Calculated properties

We ran GGA-PBEsol on HfTi3 in P4/mmm, tetragonal (remark: doubtful: it includes the strain energy of another functional's geometry) and found that its energy of formation is 0.09 eV per atom.
We ran SevenNet-0 (machine-learned potential) on AgCuAl2 in P-6m2 and found that its energy of formation is -0.09 eV per atom.
When R-phase bismuth iron oxide is calculated with GGA-PBE (remark: not the ground state), the energy of formation is -1.17 eV per atom.
We ran PW91 on GeNbSb in P4/nmm, tetragonal (remark: doubtful: it includes the strain energy of another functional's geometry) and found that its energy of formation is -0.32 eV per atom.